DFT results

With optPBE-vdW, we obtain for Rb2MnBr4 in Fmmm, orthorhombic a magnetization M of 0.00 μ_B/atom.
Calculations on Au2Ge in Fm-3m, cubic with HSE06 hybrid DFT yield a density of states N(E) averaged over approximately EF ± 0.2 eV of 0.330 states/eV per atom and a Fermi-surface average of vF of 12.40 10⁵ m/s.
With SevenNet-l3i5 (machine-learned potential), we obtain for TaNb2Si3Ge3 in C2 a lowest optical-branch frequency at the BZ center (negative for an imaginary mode) of 110.6 1/cm.
With PET-MAD-S 1.6 (machine-learned potential), we obtain for Au3Ag4Cu2Sn3 in P3m1, trigonal (remark: without LO-TO splitting) a maximum zone-center phonon frequency (no LO-TO splitting) of 201 1/cm.